According to G0W0@ωB97X-D3(BJ)//ωB97X-D3(BJ), gaseous PO2 (name: phosphorus dioxide) (remark: not checked against measurements) has an E_B of occupied level 1 (numbered from the HOMO, degenerate levels grouped) of 11.7 eV, an E_B of occupied level 2 (numbered from the HOMO, degenerate levels grouped) of 13.0 eV, an E_B of occupied level 3 (numbered from the HOMO, degenerate levels grouped) of 13.4 eV, an E_B of occupied level 4 (numbered from the HOMO, degenerate levels grouped) of 15.2 eV, an E_B of occupied level 5 (numbered from the HOMO, degenerate levels grouped) of 15.3 eV and an E_B of occupied level 6 (numbered from the HOMO, degenerate levels grouped) of 15.7 eV.
At the G0W0@ωB97X-D3(BJ)//ωB97X-D3(BJ) level, gaseous CH3F (name: fluoromethane) shows an E_B of occupied level 1 (numbered from the HOMO, degenerate levels grouped) of 13.4 eV, an E_B of occupied level 2 (numbered from the HOMO, degenerate levels grouped) of 17.3 eV and an E_B of occupied level 3 (numbered from the HOMO, degenerate levels grouped) of 17.3 eV.
According to G0W0@ωB97X-D3(BJ)//ωB97X-D3(BJ), gaseous GeH(OH)3 (name: trihydroxygermane) has an E_B of occupied level 1 (numbered from the HOMO, degenerate levels grouped) of 12.0 eV, an E_B of occupied level 2 (numbered from the HOMO, degenerate levels grouped) of 12.4 eV, an E_B of occupied level 3 (numbered from the HOMO, degenerate levels grouped) of 13.1 eV, an E_B of occupied level 4 (numbered from the HOMO, degenerate levels grouped) of 13.5 eV, an E_B of occupied level 5 (numbered from the HOMO, degenerate levels grouped) of 14.4 eV and an E_B of occupied level 6 (numbered from the HOMO, degenerate levels grouped) of 14.8 eV.
At the G0W0@ωB97X-D3(BJ)//ωB97X-D3(BJ) level, gaseous RhMe(CO)2 (name: dicarbonyl(methyl)rhodium) (remark: not checked against measurements) shows an E_B of occupied level 1 (numbered from the HOMO, degenerate levels grouped) of 8.3 eV, an E_B of occupied level 2 (numbered from the HOMO, degenerate levels grouped) of 9.1 eV, an E_B of occupied level 3 (numbered from the HOMO, degenerate levels grouped) of 9.5 eV, an E_B of occupied level 4 (numbered from the HOMO, degenerate levels grouped) of 9.9 eV, an E_B of occupied level 5 (numbered from the HOMO, degenerate levels grouped) of 10.2 eV and an E_B of occupied level 6 (numbered from the HOMO, degenerate levels grouped) of 13.7 eV.
According to G0W0@ωB97X-D3(BJ)//ωB97X-D3(BJ), gaseous CH2Br2 (name: dibromomethane) has an E_B of occupied level 1 (numbered from the HOMO, degenerate levels grouped) of 10.5 eV, an E_B of occupied level 2 (numbered from the HOMO, degenerate levels grouped) of 10.8 eV, an E_B of occupied level 3 (numbered from the HOMO, degenerate levels grouped) of 11.2 eV, an E_B of occupied level 4 (numbered from the HOMO, degenerate levels grouped) of 14.1 eV, an E_B of occupied level 5 (numbered from the HOMO, degenerate levels grouped) of 14.9 eV and an E_B of occupied level 6 (numbered from the HOMO, degenerate levels grouped) of 16.6 eV.
At the G0W0@ωB97X-D3(BJ)//ωB97X-D3(BJ) level, gaseous MoO2Cl(OiPr) (name: chloro(isopropoxo)dioxomolybdenum) (remark: not checked against measurements) shows an E_B of occupied level 1 (numbered from the HOMO, degenerate levels grouped) of 11.5 eV, an E_B of occupied level 2 (numbered from the HOMO, degenerate levels grouped) of 11.6 eV, an E_B of occupied level 3 (numbered from the HOMO, degenerate levels grouped) of 12.0 eV, an E_B of occupied level 4 (numbered from the HOMO, degenerate levels grouped) of 12.7 eV, an E_B of occupied level 5 (numbered from the HOMO, degenerate levels grouped) of 13.5 eV and an E_B of occupied level 6 (numbered from the HOMO, degenerate levels grouped) of 13.6 eV.
According to G0W0@ωB97X-D3(BJ)//ωB97X-D3(BJ), gaseous RuOI2 (name: diiodooxoruthenium) (remark: not checked against measurements; a ground state's spin is unsure) has an E_B of occupied level 1 (numbered from the HOMO, degenerate levels grouped) of 8.9 eV, an E_B of occupied level 2 (numbered from the HOMO, degenerate levels grouped) of 9.5 eV, an E_B of occupied level 3 (numbered from the HOMO, degenerate levels grouped) of 9.9 eV, an E_B of occupied level 4 (numbered from the HOMO, degenerate levels grouped) of 10.5 eV, an E_B of occupied level 5 (numbered from the HOMO, degenerate levels grouped) of 10.9 eV and an E_B of occupied level 6 (numbered from the HOMO, degenerate levels grouped) of 11.4 eV.
According to G0W0@ωB97X-D3(BJ)//ωB97X-D3(BJ), gaseous MoH(CO) (name: carbonylhydridomolybdenum) (remark: not checked against measurements) has an E_B of occupied level 1 (numbered from the HOMO, degenerate levels grouped) of 8.1 eV, an E_B of occupied level 2 (numbered from the HOMO, degenerate levels grouped) of 9.0 eV, an E_B of occupied level 3 (numbered from the HOMO, degenerate levels grouped) of 9.4 eV, an E_B of occupied level 4 (numbered from the HOMO, degenerate levels grouped) of 9.8 eV, an E_B of occupied level 5 (numbered from the HOMO, degenerate levels grouped) of 15.6 eV and an E_B of occupied level 6 (numbered from the HOMO, degenerate levels grouped) of 16.2 eV.
According to G0W0@ωB97X-D3(BJ)//ωB97X-D3(BJ), gaseous NEtMe2 (name: ethyldimethylamine) has an E_B of occupied level 1 (numbered from the HOMO, degenerate levels grouped) of 8.6 eV, an E_B of occupied level 2 (numbered from the HOMO, degenerate levels grouped) of 12.3 eV, an E_B of occupied level 3 (numbered from the HOMO, degenerate levels grouped) of 12.4 eV, an E_B of occupied level 4 (numbered from the HOMO, degenerate levels grouped) of 12.9 eV, an E_B of occupied level 5 (numbered from the HOMO, degenerate levels grouped) of 13.2 eV and an E_B of occupied level 6 (numbered from the HOMO, degenerate levels grouped) of 13.9 eV.
According to G0W0@ωB97X-D3(BJ)//ωB97X-D3(BJ), gaseous NbF4(NHMe) (name: tetrafluoro(methylamido)niobium) (remark: not checked against measurements) has an E_B of occupied level 1 (numbered from the HOMO, degenerate levels grouped) of 10.7 eV, an E_B of occupied level 2 (numbered from the HOMO, degenerate levels grouped) of 13.5 eV, an E_B of occupied level 3 (numbered from the HOMO, degenerate levels grouped) of 14.5 eV, an E_B of occupied level 4 (numbered from the HOMO, degenerate levels grouped) of 14.6 eV, an E_B of occupied level 5 (numbered from the HOMO, degenerate levels grouped) of 14.9 eV and an E_B of occupied level 6 (numbered from the HOMO, degenerate levels grouped) of 15.2 eV.
According to G0W0@ωB97X-D3(BJ)//ωB97X-D3(BJ), gaseous SiPh(OMe)2 (name: dimethoxo(phenyl)silicon) (remark: not checked against measurements) has an E_B of occupied level 1 (numbered from the HOMO, degenerate levels grouped) of 7.5 eV, an E_B of occupied level 2 (numbered from the HOMO, degenerate levels grouped) of 9.1 eV, an E_B of occupied level 3 (numbered from the HOMO, degenerate levels grouped) of 9.3 eV, an E_B of occupied level 4 (numbered from the HOMO, degenerate levels grouped) of 10.8 eV, an E_B of occupied level 5 (numbered from the HOMO, degenerate levels grouped) of 11.2 eV and an E_B of occupied level 6 (numbered from the HOMO, degenerate levels grouped) of 11.4 eV.
According to G0W0@ωB97X-D3(BJ)//ωB97X-D3(BJ), gaseous ZrHCl2 (name: dichlorohydridozirconium) (remark: not checked against measurements) has an E_B of occupied level 1 (numbered from the HOMO, degenerate levels grouped) of 8.1 eV, an E_B of occupied level 2 (numbered from the HOMO, degenerate levels grouped) of 11.1 eV, an E_B of occupied level 3 (numbered from the HOMO, degenerate levels grouped) of 12.3 eV, an E_B of occupied level 4 (numbered from the HOMO, degenerate levels grouped) of 12.5 eV, an E_B of occupied level 5 (numbered from the HOMO, degenerate levels grouped) of 13.0 eV and an E_B of occupied level 6 (numbered from the HOMO, degenerate levels grouped) of 13.6 eV.
According to G0W0@ωB97X-D3(BJ)//ωB97X-D3(BJ), gaseous GaH(NMe2) (name: (dimethylamido)hydridogallium) (remark: not checked against measurements) has an E_B of occupied level 1 (numbered from the HOMO, degenerate levels grouped) of 7.9 eV, an E_B of occupied level 2 (numbered from the HOMO, degenerate levels grouped) of 8.5 eV, an E_B of occupied level 3 (numbered from the HOMO, degenerate levels grouped) of 11.0 eV, an E_B of occupied level 4 (numbered from the HOMO, degenerate levels grouped) of 11.6 eV, an E_B of occupied level 5 (numbered from the HOMO, degenerate levels grouped) of 13.2 eV and an E_B of occupied level 6 (numbered from the HOMO, degenerate levels grouped) of 13.3 eV.
At the G0W0@ωB97X-D3(BJ)//ωB97X-D3(BJ) level, gaseous RhCp(CO)(NMe3) (name: carbonyl(cyclopentadienyl)(trimethylamine)rhodium) (remark: not checked against measurements) shows an E_B of occupied level 1 (numbered from the HOMO, degenerate levels grouped) of 6.2 eV, an E_B of occupied level 2 (numbered from the HOMO, degenerate levels grouped) of 7.1 eV, an E_B of occupied level 3 (numbered from the HOMO, degenerate levels grouped) of 7.9 eV, an E_B of occupied level 4 (numbered from the HOMO, degenerate levels grouped) of 8.7 eV, an E_B of occupied level 5 (numbered from the HOMO, degenerate levels grouped) of 8.8 eV and an E_B of occupied level 6 (numbered from the HOMO, degenerate levels grouped) of 9.5 eV.
According to G0W0@ωB97X-D3(BJ)//ωB97X-D3(BJ), gaseous Mg(OH)(hfac) (name: (hexafluoroacetylacetonato)(hydroxo)magnesium) has an E_B of occupied level 1 (numbered from the HOMO, degenerate levels grouped) of 10.6 eV.
According to G0W0@ωB97X-D3(BJ)//ωB97X-D3(BJ), gaseous Bi(SiH3)3 (name: tris(silyl)bismuth) has an E_B of occupied level 1 (numbered from the HOMO, degenerate levels grouped) of 9.1 eV.
According to G0W0@ωB97X-D3(BJ)//ωB97X-D3(BJ), gaseous P2H4 (name: diphosphane) has an E_B of occupied level 1 (numbered from the HOMO, degenerate levels grouped) of 9.8 eV, an E_B of occupied level 2 (numbered from the HOMO, degenerate levels grouped) of 10.3 eV, an E_B of occupied level 3 (numbered from the HOMO, degenerate levels grouped) of 12.5 eV, an E_B of occupied level 4 (numbered from the HOMO, degenerate levels grouped) of 14.1 eV and an E_B of occupied level 5 (numbered from the HOMO, degenerate levels grouped) of 19.1 eV.
According to G0W0@ωB97X-D3(BJ)//ωB97X-D3(BJ), gaseous La(NH2) (name: amidolanthanum) (remark: not checked against measurements) has an E_B of occupied level 1 (numbered from the HOMO, degenerate levels grouped) of 5.4 eV, an E_B of occupied level 2 (numbered from the HOMO, degenerate levels grouped) of 9.5 eV, an E_B of occupied level 3 (numbered from the HOMO, degenerate levels grouped) of 12.0 eV, an E_B of occupied level 4 (numbered from the HOMO, degenerate levels grouped) of 15.8 eV, an E_B of occupied level 5 (numbered from the HOMO, degenerate levels grouped) of 24.4 eV and an E_B of occupied level 6 (numbered from the HOMO, degenerate levels grouped) of 26.4 eV.
According to G0W0@ωB97X-D3(BJ)//ωB97X-D3(BJ), gaseous WCl3Br (name: bromotrichlorotungsten) (remark: not checked against measurements) has an E_B of occupied level 1 (numbered from the HOMO, degenerate levels grouped) of 8.3 eV, an E_B of occupied level 2 (numbered from the HOMO, degenerate levels grouped) of 11.3 eV, an E_B of occupied level 3 (numbered from the HOMO, degenerate levels grouped) of 11.6 eV, an E_B of occupied level 4 (numbered from the HOMO, degenerate levels grouped) of 12.0 eV, an E_B of occupied level 5 (numbered from the HOMO, degenerate levels grouped) of 12.2 eV and an E_B of occupied level 6 (numbered from the HOMO, degenerate levels grouped) of 12.7 eV.
According to G0W0@ωB97X-D3(BJ)//ωB97X-D3(BJ), gaseous SiH2Br2 (name: dibromosilane) has an E_B of occupied level 1 (numbered from the HOMO, degenerate levels grouped) of 11.0 eV, an E_B of occupied level 2 (numbered from the HOMO, degenerate levels grouped) of 11.4 eV, an E_B of occupied level 3 (numbered from the HOMO, degenerate levels grouped) of 13.4 eV, an E_B of occupied level 4 (numbered from the HOMO, degenerate levels grouped) of 13.6 eV, an E_B of occupied level 5 (numbered from the HOMO, degenerate levels grouped) of 14.1 eV and an E_B of occupied level 6 (numbered from the HOMO, degenerate levels grouped) of 18.3 eV.
According to G0W0@ωB97X-D3(BJ)//ωB97X-D3(BJ), gaseous Rh(C5Me5)(cod) (name: (1,5-cyclooctadiene)(pentamethylcyclopentadienyl)rhodium) (remark: not checked against measurements) has an E_B of occupied level 1 (numbered from the HOMO, degenerate levels grouped) of 6.5 eV, an E_B of occupied level 2 (numbered from the HOMO, degenerate levels grouped) of 7.5 eV, an E_B of occupied level 3 (numbered from the HOMO, degenerate levels grouped) of 7.9 eV, an E_B of occupied level 4 (numbered from the HOMO, degenerate levels grouped) of 7.9 eV, an E_B of occupied level 5 (numbered from the HOMO, degenerate levels grouped) of 8.4 eV and an E_B of occupied level 6 (numbered from the HOMO, degenerate levels grouped) of 9.1 eV.
According to G0W0@ωB97X-D3(BJ)//ωB97X-D3(BJ), gaseous WF5(NHMe) (name: pentafluoro(methylamido)tungsten) (remark: not checked against measurements) has an E_B of occupied level 1 (numbered from the HOMO, degenerate levels grouped) of 11.1 eV, an E_B of occupied level 2 (numbered from the HOMO, degenerate levels grouped) of 13.7 eV, an E_B of occupied level 3 (numbered from the HOMO, degenerate levels grouped) of 14.2 eV, an E_B of occupied level 4 (numbered from the HOMO, degenerate levels grouped) of 14.6 eV, an E_B of occupied level 5 (numbered from the HOMO, degenerate levels grouped) of 15.0 eV and an E_B of occupied level 6 (numbered from the HOMO, degenerate levels grouped) of 15.2 eV.
At the G0W0@ωB97X-D3(BJ)//ωB97X-D3(BJ) level, gaseous ZrEtCl (name: chloro(ethyl)zirconium) (remark: not checked against measurements; a ground state's spin is unsure) shows an E_B of occupied level 1 (numbered from the HOMO, degenerate levels grouped) of 6.5 eV, an E_B of occupied level 2 (numbered from the HOMO, degenerate levels grouped) of 6.8 eV, an E_B of occupied level 3 (numbered from the HOMO, degenerate levels grouped) of 9.1 eV, an E_B of occupied level 4 (numbered from the HOMO, degenerate levels grouped) of 11.3 eV, an E_B of occupied level 5 (numbered from the HOMO, degenerate levels grouped) of 12.0 eV and an E_B of occupied level 6 (numbered from the HOMO, degenerate levels grouped) of 13.0 eV.
At the G0W0@ωB97X-D3(BJ)//ωB97X-D3(BJ) level, gaseous TiF4(AsH3) (name: (arsine)tetrafluorotitanium) (remark: not checked against measurements) shows an E_B of occupied level 1 (numbered from the HOMO, degenerate levels grouped) of 11.3 eV, an E_B of occupied level 2 (numbered from the HOMO, degenerate levels grouped) of 14.2 eV, an E_B of occupied level 3 (numbered from the HOMO, degenerate levels grouped) of 14.7 eV, an E_B of occupied level 4 (numbered from the HOMO, degenerate levels grouped) of 15.4 eV, an E_B of occupied level 5 (numbered from the HOMO, degenerate levels grouped) of 16.0 eV and an E_B of occupied level 6 (numbered from the HOMO, degenerate levels grouped) of 16.4 eV.